DFT results

[DFT-r2SCAN] Zr4BN3 (Pm-3m): G-modulus = 160 GPa, modulus of elasticity = 390 GPa
[DFT-r2SCAN] BaZr(BO3)2 (R-3c): G-modulus = 36 GPa, modulus of elasticity = 96 GPa
[DFT-r2SCAN] Cd4OS3 (Pmn2_1): G-modulus = 17 GPa, modulus of elasticity = 46 GPa
[DFT-r2SCAN] CaBe2As2 (P-3m1): G-modulus = 55 GPa, modulus of elasticity = 132 GPa
[DFT-r2SCAN] Tl (P63/mmc): G-modulus = 6 GPa, modulus of elasticity = 16 GPa [measured: shear modulus 2.66 GPa, Young's modulus 7.9 GPa (293 K, low reliability)]
[DFT-r2SCAN] Mo5As4 (I4/m): G-modulus = 91 GPa, modulus of elasticity = 230 GPa
[DFT-r2SCAN] LiPd4Cd8 (I4/mmm): G-modulus = 30 GPa, modulus of elasticity = 81 GPa
[DFT-r2SCAN] MgB2O4 (Pbcn): G-modulus = 25 GPa, modulus of elasticity = 67 GPa